Calculated properties

| Formula | Case | Theory | Remark | Onset of the O K-edge absorption (where the cross-section reaches 0.25 Mb) [eV] | Centroid of the O K-edge absorption (over 528 to 548 eV) [eV] | Peak energy of the O K-edge absorption (1st of 2 peaks) [eV] | Peak energy of the O K-edge absorption (2nd of 2 peaks) [eV] |
|---|---|---|---|---|---|---|---|
| amorphous InGaZnO4 of low density (4.75 g/cm³) | O atom (neighbours Zn at 1.96 Å (which has 4 O), In at 2.11 Å (5 O), In at 2.13 Å (5 O), Zn at 2.32 Å (4 O)), defect-free, quenched sample 3, 1 eV broadening, energy scale calibrated to ZnO's measured peak | r2SCAN with half a core hole | such values missed their lab check; a learned potential made the glass | 531.44 | 538.41 | 535.5 | 539.6 |